Zn6CdSe3Te4 (R3m, #160), neutral Te_Se defect (site 1 of 3), 42-atom cell
functional: r²SCAN+SOC
calculated widest gap near the Fermi level: 0.403 eV
calculated gap between filled and empty levels: 0.403 eV

NiSbO2 (C2221, #20)
functional: hybrid DFT (HSE06)
density of states within about 0.4 eV of the Fermi level: 0.056 states/eV per atom
spin polarisation near the Fermi level: -89.04 %
largest spin moment on one atom: 1.031 μB

intermetallic BaAu2Ga2 (I4/mmm, #139), (100) facet, 9.1 Å film
functional: DFT (PBEsol)
surface energy: 0.86 J/m²

MgB7 (magnesium boride) (C2/m, #12), Te_Mg defect (12-fold site), 1 in 8
functional: DFT (PBEsol)
remark: doubtful
calculated gap between filled and empty levels: 0.036 eV

Pb3SnS4 (lead tin sulfide) (Pm, #6), Bi_Sn defect, 1 in 4
functional: SevenNet-0 (machine-learned potential)
remark: doubtful: it includes the strain energy of another functional's geometry
substitution energy: 0.31 eV

Ag2CoAlS4 (silver cobalt aluminum sulfide) (C2, #5)
functional: DFT (PBEsol)
density of states within about 0.4 eV of the Fermi level: 0.567 states/eV per atom
spin polarisation near the Fermi level: -1.60 %
largest spin moment on one atom: 1.927 μB

intermetallic Mg3PtPd2Zn3 (P-62m, #189), Sn_Zn defect, 1 in 9
functional: BEEF-vdW
density of states within about 0.4 eV of the Fermi level: 0.356 states/eV per atom

CaYS2 (calcium yttrium sulfide) (P63/mmc, #194), (11-20) facet, 9.7 Å film
functional: r²SCAN+D3(BJ)-ATM
density of states within about 0.2 eV of the Fermi level: 0.591 states/eV per atom

Ba2SrZn2Ga2 (R-3m), (11-20) surface, 11.2 Å film
functional: HISS
density of states within about 0.2 eV of the Fermi level: 0.652 states/eV per atom

intermetallic W2Ir9Pd (P4/mmm, #123), neutral Ir_W defect, 48-atom cell
functional: DFT (r2SCAN)
mean outward shift of the defect site's first shell of neighbours: 0.008 Å
largest shift of a host atom: 0.025 Å

MgAg2TeSe4 (Imma), (110) surface, 11.1 Å film
functional: hybrid DFT (HSE06)
calculated band gap: 0.00 eV

Cd4Zn4SeO7 (Cm), middle pair
functional: MACE-MPA-0 (machine-learned potential)
interaction energy of the pair (negative for attraction): -0.450 eV

Mg2CdZnS4 (magnesium cadmium zinc sulfide) (Cm, #8), (010) facet, 4.0 Å film
functional: DFT (PBEsol)
electron affinity: 3.39 eV

Nb3VN4 (niobium vanadium nitride) (P3m1, #156), (11-20) facet, 4.7 Å film
functional: DFT (PBEsol)
work function: 3.59 eV

KHfO3 (potassium hafnium oxide) (C2/m, #12)
functional: MACE-MPA-0+D3(BJ) (machine-learned potential)
formation energy: -2.79 eV per atom

Rb2CuAuI6 (rubidium copper gold iodide) (I4/mmm, #139)
functional: DFT (LDA)
remark: doubtful: it includes the strain energy of another functional's geometry
formation energy: -0.92 eV per atom